Simulation summary

A neutral Fe-site vacancy (V_Fe) in monoclinic zirconium iron silicide (Zr2FeSi2) (No. 12) (30-atom supercell) was studied in HSE06, where its electronic density of states near the Fermi level (within about 0.4 eV) equals 0.374 states/eV per atom.
Within r2SCAN, a neutral Nb-on-Ta antisite (site 2 of 2) in TaNb2P3 (Cm) (48-atom cell, from the pure elements) is found to have a defect formation enthalpy ΔH_f of -0.17 eV.
Within vdW-DF3-opt2, the (001) face of monoclinic rubidium copper telluride (RbCuTe3) (No. 15) (7.7 Å thick layer) is found to have an electron affinity of 4.59 eV.
Within HSE12+SOC, the (101) tetragonal In-Bi compound InBi surface (No. 129) (13.8 Å thick layer) is found to have a vacuum work function of 3.97 eV.
A neutral Ge vacancy (5-fold site) in BaMg4Ge3 (P4/mmm) (32-atom cell) was studied in PBEsol, where its electronic density of states near the Fermi level (within about 0.4 eV) equals 0.207 states/eV per atom.
Within SCAN+rVV10, Ta3VIr2Co4 (Amm2) (remark: doubtful: it includes the strain energy of another functional's geometry) is found to have a ΔE_f of -0.32 eV/atom.
Within r2SCAN, substitutional Si on the Ge site (Si_Ge) in rhombohedral yttrium rhodium germanide (Y2Rh3Ge) (No. 166) (substitution level 1/4) is found to have an a-axis length of 5.567 Å, a cell length c of 11.77 Å, a mean dopant–neighbour distance over the 6 closest atoms of 2.488 Å and a relative variation of the volume per atom of -0.616 %.
Within r2SCAN, the (100) face of monoclinic silver nickel oxide (AgNiO2) (No. 12) (15.6 Å thick layer) (remark: doubtful: the cells may be in different spin or electronic states, so their differences needn't come from the stated change) is found to have a surface energy σ of -0.18 J m⁻².
Within PBEsol, Al substituting for Zn in Sr3CoZnO6 (R-3c) (1 in 4) (remark: doubtful) is found to have a substitutional energy of -4.19 eV.
Neutral interstitial Ar (Ar_i) in triclinic potassium copper bismuth chloride (KCu2BiCl6) (No. 2) (30-atom supercell, referenced to the pure elements) was studied in r2SCAN, where its defect formation enthalpy ΔH_f equals 0.55 eV.
A sheet of GeAs2 (Pbam) (1 layer) was studied in LDA, where its electron affinity equals 4.07 eV.
rhombohedral indium gallium aluminum oxide (In2GaAlO6) (No. 148) was studied in PBEsol, where its incompressibility equals 158 GPa.